With DFT (r2SCAN), we obtain for Fe4ZnGa3Al4 [No. 44] a volume of 12.5 A^3/atom.